Calculated properties

With PBEsol, we obtain for Zr3Zn (P4/mmm) an enthalpy of formation of -0.13 eV atom⁻¹.